Calculated properties

Al$_2$PSb (Pmc2$_1$, orthorhombic) was studied in HSE06 hybrid DFT, where its computed energy band gap equals 1.48 eV.
Within rVV10, Zr$_3$Se$_4$Te$_2$ (P3m1, trigonal) is found to have a computed energy band gap of 0.00 eV.
Within WC, LaNiSi2 (R3m) is found to have a computed energy band gap of 0.00 eV.
NbPt$_3$ (P6$_3$/mmc, hexagonal) was studied in SCAN, where its computed energy band gap equals 0.00 eV.